Simulation summary

We ran DFT (PBEsol) on H_i in α-Al2O3 (charge state +1) and found that its shortest H–O interatomic distance is 1.03 Å, its bond-stretching force constant k between H and its nearest O neighbor is 26.7 eV/Å², its separation of hydrogen from its 2nd nearest neighbouring oxygen atom is 1.65 Å, its k_stretch(H–O) for the 2nd closest O atom to H is -2.2 eV/Å², its shortest H–Al interatomic distance is 2.01 Å and its bond-stretching force constant k between H and its nearest Al neighbor is 3.7 eV/Å². We ran hybrid DFT (HSE06) on interstitial H in bixbyite In2O3 (space group Ia-3) (charge +1) and found that its shortest H–O interatomic distance is 0.99 Å, its bond-stretching force constant k between H and its nearest O neighbor is 39.7 eV/Å², its separation of hydrogen from its 2nd nearest neighbouring oxygen atom is 1.78 Å, its k_stretch(H–O) for the 2nd closest O atom to H is -1.8 eV/Å², its shortest H–In interatomic distance is 2.27 Å and its bond-stretching force constant k between H and its nearest In neighbor is 3.0 eV/Å².